Simulation summary

formula	space group	system	theory	remark	result
RhTeBr	P3m1	sheet, 4 layers	LDA+SOC	-	cleaving energy 0.24 J/m2
Ni2AgAsO6	#146	zinc dopant on a silver site (ZnAg), 1 in 4	r2SCAN meta-GGA	-	cell length a 4.970 Å; length of lattice vector c 14.17 Å; average of the 6 shortest interatomic distances from the doping site 2.224 Å; ΔV/V (per-atom volumes) -1.548 %
Sn3S2Se4	#12	sheet, 1 layer	DFT-LDA	-	CBM depth below vacuum 5.39 eV
CoNi2Si6	C2/m	(100) surface, 5.7 Å film	MACE-MPA-0 (machine-learned potential)	-	γ_surf 1.37 J/m2
Rh2MnSb	#139	(100) surface plane, 6.1 Å film	r2SCAN meta-GGA	-	mean NN distance 2.654 Å; z_max − z_min of the slab's atomic positions 4.419 Å; minimum nearest-neighbour distance 2.559 Å
Dion–Jacobson layered perovskite Nb3Sr2CsO10	-	neutral oxygen monovacancy (VO) (5-fold site), 32-atom cell	r2SCAN meta-GGA	doubtful: the moment doesn't fit the electron count, so bands are partly filled on this k-mesh	cell spin magnetic moment 0.561 μB; maximum spin magnetic moment on a single atom 0.072 μB
Sr3PdCu	-	(010) film, about 8 Å thick (on the ordered crystal's own axes), with Ba for the outermost Sr	r2SCAN meta-GGA	-	work function φ 2.36 eV
arsenopyrite-type FeAsTe	-	(001) surface plane, 11.2 Å film	DFT (PBEsol)	-	work function φ 4.65 eV
In6P2As3Sb	C2	neutral Sb-on-P antisite (site 1 of 2), 36-atom cell	HISS	-	calculated largest energy gap near the Fermi level 0.845 eV; calculated gap between the highest occupied and lowest unoccupied levels 0.845 eV
La2AlSi	Amm2	(010) surface, 11.2 Å film	r2SCAN meta-GGA	-	mean NN distance 2.852 Å; z_max − z_min of the slab's atomic positions 9.123 Å; minimum nearest-neighbour distance 2.510 Å
Bi2In3Ba	#12	-	r2SCAN+SOC	-	mean atomic volume 33.1 Å³ per atom
Zn3PtSc3Si2	#189	(10-10) surface plane, 16.9 Å film	HSE06 hybrid DFT	doubtful: it includes the strain energy of another functional's geometry	γ_surf 1.63 J/m2